Y at the Zr position (YZr) in Zr₂Si (I4/mcm, tetragonal) (6.25% Y doping) was studied in r2SCAN meta-GGA, where its DOS within ~0.4 eV of EF equals 0.602 states/eV per atom.

Within SevenNet-l3i5 (machine-learned potential), GaAl₇Sb₄As₄ (Pmm2, orthorhombic) is found to have an enthalpy of formation of -0.29 eV atom⁻¹.

Within HSE06+D3(BJ), a neutral Sn-on-S antisite (SnS) (site 2 of 3) in Zr₂SnS₆ (P-3m1, trigonal) (supercell of 36 atoms) is found to have a calculated largest energy gap near the Fermi level of 0.451 eV and a calculated HOMO-LUMO energy gap ΔEHL of 0.451 eV.

A sheet of VSe2 was studied in HSE06 hybrid DFT, where its valence band maximum below the vacuum level equals 6.10 eV.

A nanosheet of WSSe was studied in vdW-DF-cx, where its valence band maximum below the vacuum level equals 5.68 eV.

Sb substituting for Sn in MgTl2SnS4 (I-42m) (1 in 4) was studied in PET-OMat-S (machine-learned potential), where its ΔE_sub equals 1.38 eV.

A neutral Al-on-Ga antisite in Fe6Ga2Al (C2/m) (27-atom cell, from the pure elements) was studied in r2SCAN+rVV10 (remark: doubtful: it includes the strain energy of another functional's geometry), where its formation enthalpy equals -0.21 eV.

Within r2SCAN meta-GGA, the Sc₂FeSi₂(010) surface (C2/m, monoclinic) (film thickness 5.9 Å) is found to have a workfunction of 4.06 eV.

Eu₂Cu₃AuGe₄ (C222, orthorhombic) was studied in SevenNet-l3i5 (machine-learned potential), where its bulk modulus B equals 77 GPa.

Within HSE06 hybrid DFT, the SrScP(100) surface (P4/nmm, tetragonal) (film thickness 22.9 Å) (remark: doubtful: it includes the strain energy of another functional's geometry) is found to have a surface formation energy of 0.79 J/m^2.

A neutral Zr-site vacancy (VZr) (site 2 of 3) in Zr₃Nb₄N₇ (Cm, monoclinic) (supercell of 42 atoms) was studied in HISS, where its DOS within ~0.4 eV of EF equals 0.119 states/eV per atom.

The (11-20) surface of SrNiCuSi (R3m) (6.1 Å film) was studied in r2SCAN meta-GGA, where its DOS within ~0.2 eV of EF equals 0.707 states/eV per atom.

Ga₂Ti₂O₇ (P2₁/c, monoclinic) was studied in DFT (PBEsol), where its electron effective mass equals 2.78 m_0.

Ba₄Ta₂O₉ (P6₃/m, hexagonal) was studied in MACE-MPA-0 (machine-learned potential), where its enthalpy of formation equals -3.10 eV atom⁻¹.

Within HSE06+D3(BJ), Mn substituting for Si in orthorhombic SiSe2 (Ibam) (1 in 12) (remark: doubtful: it includes the strain energy of another functional's geometry) is found to have a ΔE_sub of 1.04 eV.

S substituting for F in MgTl2MnF6 (Fm-3m) (1 in 18) was studied in HSE06 hybrid DFT (remark: doubtful), where its calculated largest energy gap near the Fermi level equals 1.348 eV and its net magnetic moment of the simulation cell (spin only) equals 16 Bohr magnetons.

A nanosheet of CrMnSe₄ (P2/m, monoclinic) (1 ML) was studied in rVV10, where its enthalpy of formation equals -0.33 eV atom⁻¹.

Within HSE06 hybrid DFT, neutral interstitial Cu (Cuᵢ) in Cr₃AgO₈ (P-1, triclinic) (supercell of 36 atoms) (remark: doubtful) is found to have a calculated largest energy gap near the Fermi level of 1.284 eV.

the Pb₂SeO₄F₂(001) surface (C2/c, monoclinic) (film thickness 8.3 Å) was studied in r2SCAN meta-GGA, where its valence band maximum below the vacuum level equals 6.50 eV.

The (001) surface of TiSnS4 (P21/c) (9.1 Å film) was studied in r2SCAN meta-GGA, where its electron affinity χ equals 5.12 eV.

Within DFT (PBEsol), the CaRh₂Al₂(100) surface (P4/nmm, tetragonal) (film thickness 6.4 Å) is found to have a DOS within ~0.2 eV of EF of 0.457 states/eV per atom.

Within PET-OMAD-S (machine-learned potential), AuSn5Sb4 (I4/mmm) (remark: without LO-TO splitting) is found to have an ω_max(Γ) of 130 cm-1.

Within SOGGA11, a neutral C-site vacancy (VC) (site 5 of 6) in Nb₃WSi₂C₆ (P3m1, trigonal) (supercell of 36 atoms) is found to have a DOS within ~0.4 eV of EF of 0.468 states/eV per atom.

Within HSE06 hybrid DFT, a neutral Sb interstitial in NpSbSe (P4/nmm) (24-atom cell) is found to have a DOS within ~0.4 eV of EF of 0.218 states/eV per atom, a spin polarization P close to the Fermi level of 11.64 %, a net magnetic moment of the simulation cell (spin only) of 31.06 Bohr magnetons and a largest atomic spin magnetic moment of 3.686 Bohr magnetons.